crystal; case; functional; remark; thermochemical threshold energy at 0 K [eV]
dissociation of an isolated NbF5(OH2) molecule into NbF4(OH2) and F⁻ upon capture of a free electron; -; CCSD(T)//ωB97X-D3(BJ); not checked against measurements; 2.08
the gas-phase dissociative electron attachment e⁻ + LaPhCl2 → LaPhCl + Cl⁻; -; ωB97M-V//ωB97X-D3(BJ); not checked against measurements; 1.83
PF3⁻ formation from W(PF3)4 by gas-phase DEA with loss of neutral W(PF3)3; -; B2GP-PLYP-D3(BJ)//ωB97X-D3(BJ); not checked against measurements; 2.29
gas-phase ion-pair formation e⁻ + MoO2(NH2)(iPr-amd) → MoO2(NH2)⁻ + iPr-amd⁺ (rearranged) + e⁻; iPr-amd: N,N'-diisopropylacetamidinato; PBE0-D3(BJ)//ωB97X-D3(BJ); not checked against measurements; 7.87
the gas-phase dissociative ionization e⁻ + NiCl2(tmeda) → NiCl2 + tmeda⁺ + 2 e⁻; tmeda: tetramethylethylenediamine; B2GP-PLYP-D3(BJ)//ωB97X-D3(BJ); not checked against measurements; 9.52
gas-phase dissociative electron attachment e⁻ + Zr(NCO)(NMe2)3 → Zr(NMe2)3 + NCO⁻; -; B2GP-PLYP-D3(BJ)//ωB97X-D3(BJ); not checked against measurements; 2.07
gas-phase ion-pair formation e⁻ + VO(OEt)3 → VO(OEt)2⁻ + OEt⁺ (rearranged) + e⁻; -; PBE0-D3(BJ)//ωB97X-D3(BJ); not checked against measurements; 8.62
gas-phase dissociative ionization e⁻ + TaCl4(hfac) → TaCl3(hfac) + Cl⁺ + 2 e⁻; hfac: hexafluoroacetylacetonato; r²SCAN-D4//ωB97X-D3(BJ); not checked against measurements; 16.25
gas-phase dissociative ionization Mg(OH)(acac) + e⁻ → Mg(OH) + acac⁺ (rearranged) + 2 e⁻; acac: acetylacetonato; CCSD(T)//ωB97X-D3(BJ); not checked against measurements; 13.59
gas-phase dissociative ionization e⁻ + Cu(nacnac)(PF3) → Cu(nacnac) + PF3⁺ + 2 e⁻; nacnac: N,N'-dimethyl-2,4-pentanediiminato; r²SCAN-D4//ωB97X-D3(BJ); not checked against measurements; 12.64
gas-phase ion-pair formation e⁻ + YCl3(NMe3) → YCl2(NMe3)⁺ + Cl⁻ + e⁻; -; r²SCAN-D4//ωB97X-D3(BJ); not checked against measurements; 7.48
the gas-phase ion-pair formation e⁻ + Sn(vinyl)3 → Sn(vinyl)2⁺ + C2H3⁻ + e⁻; -; CCSD(T)//ωB97X-D3(BJ); not checked against measurements; 9.04
dissociation of an isolated NbCl5(C2H4) molecule into NbCl4(C2H4) and Cl⁻ upon capture of a free electron; -; r²SCAN-D4//ωB97X-D3(BJ); not checked against measurements; -0.55
GeF3(NH3) + F⁺ + 2e⁻ channel in the electron ionization of gas-phase GeF4(NH3); -; CCSD(T)//ωB97X-D3(BJ); not checked against measurements; 22.85
dissociative ionization of PCl2(hmds) in the gas phase forming the PCl2⁺ fragment ion, neutral bis(trimethylsilyl)amido and 2 electrons; hmds: bis(trimethylsilyl)amido; ωB97M-V//ωB97X-D3(BJ); not checked against measurements; 12.21
the gas-phase dissociative ionization e⁻ + FeCpEt(CO)2 → FeEt(CO)2⁺ + Cp + 2 e⁻; -; PBE0-D3(BJ)//ωB97X-D3(BJ); not checked against measurements; 10.08
gas-phase dissociative electron attachment e⁻ + CrO2(OH)(OiPr) → CrO2(OiPr) + OH⁻; -; PBE0-D3(BJ)//ωB97X-D3(BJ); "not checked against measurements; the double hybrid and the other functionals disagree"; 1.73
gas-phase dissociative ionization e⁻ + NiCl2(OMe2) → NiCl(OMe2) + Cl⁺ + 2 e⁻; -; CCSD(T)//ωB97X-D3(BJ); not checked against measurements; 16.10
the gas-phase dissociative electron attachment e⁻ + TiCl3(dmae) → TiCl2(dmae)⁻ + Cl; dmae: 2-dimethylaminoethoxo; B2GP-PLYP-D3(BJ)//ωB97X-D3(BJ); not checked against measurements; 3.00
gas-phase dissociative electron attachment e⁻ + GaBr3(NHMe2) → GaBr2(NHMe2)⁻ + Br; -; CCSD(T)//ωB97X-D3(BJ); not checked against measurements; 1.52
gas-phase dissociative ionization e⁻ + CoCp(vtms) → Co(vtms)⁺ (rearranged) + Cp + 2 e⁻; vtms: vinyltrimethylsilane; ωB97M-V//ωB97X-D3(BJ); not checked against measurements; 9.46
gas-phase dissociative electron attachment e⁻ + BMe2(NiPr2) → BMe(NiPr2) + CH3⁻; -; r²SCAN-D4//ωB97X-D3(BJ); not checked against measurements; 3.97
the gas-phase dissociative electron attachment e⁻ + ZnMe(tBu) → Zn(tBu)⁻ + CH3; -; CCSD(T)//ωB97X-D3(BJ); not checked against measurements; 2.12
gas-phase dissociative ionization e⁻ + Ru(NH2)(hfac)(CO)2 → Ru(NH2)(hfac)(CO) + CO⁺ + 2 e⁻; hfac: hexafluoroacetylacetonato; ωB97M-V//ωB97X-D3(BJ); "not checked against measurements; a ground state's spin is unsure"; 15.53